crystal & symmetry & case & theory & remark & result \\
\hline
HgCdSTe & R3m & (11-20) surface, 4.4 Å film & r2SCAN & - & electron affinity (EA) 3.62 eV \\
Sr2HfRuO6(100) surface & I4/m & film 11.2 angstroms in thickness & PW91 & - & work function Φ 4.05 eV \\
Ta4GeC3 & P-43m & - & TPSS & - & electronic density of states near the Fermi level (within about 0.4 eV) 0.413 states/eV per atom \\
HfZrTi6O16 & Pmmm & - & r2SCAN & doubtful: the cell and its end members may not have kept one structure & HfTi3O8–ZrTi3O8 mixing energy (Immm endmembers as reference) 0.208 meV atom⁻¹ \\
InGaPAs(010) surface & Cm & film 4.1 angstroms in thickness & PBE & - & valence band maximum below the vacuum level 5.52 eV \\
HgZnSeTe(11-20) surface & P3m1 & film 8.5 angstroms in thickness & r²SCAN+D4 & doubtful: it includes the strain energy of another functional's geometry & surface energy 0.15 J/m2 \\
Pd5AuAl9 & P31m & middle pair & EAM (force field) & - & pair binding energy (negative = bound) -0.007 eV \\
TiHfCN & R3m & boron substitutional on carbon, 1 out of 7 & PBEsol & - & ΔE_sub 1.01 eV \\